TiHf$_{2}$Se$_{6}$ (C2/m), nanosheet, layer number N = 1 by PBE+D3(BJ) => nearest-neighbor distance averaged over all atoms 2.610 Å, distance between the outermost atomic planes 3.223 Å, lattice parameter a 3.657 Å, cell parameter along the b axis 18.99 Å
8H-zinc sulphide, substitutional N on the S site (site 4 of 4), doped with 12.5% nitrogen by r²SCAN => total spin moment per cell 0.978 μB, maximum atom-resolved spin moment 0.577 μB
Cd$_{2}$SSe (R3m), substitutional As on the S site, -3% biaxial strain in the (0001) plane (cubic {111}), 25% As substitution by GGA-PBEsol => calculated largest energy gap near the Fermi level 0.290 eV, calculated energy of the lowest unoccupied state relative to the highest occupied state 0.000 eV
chalcopyrite copper indium diselenide, neutral missing Se atom, 32-atom supercell, referenced to the pure elements by PET-MAD-S 1.6 (machine-learned potential) => ΔE$_{f}$ 2.2 eV